(110)-oriented cubic scandium dodecaboride surface, outermost layer a half layer of ScB2, subsurface 5 B by r²SCAN -> tensile surface stress τ averaged over in-plane directions 3.5 N/m
(0001)-oriented BaYPd2As2 surface in P-3m1, #164, outermost layer a half layer of Ba, subsurface PdAs by r²SCAN -> specific surface energy 0.98 J m-2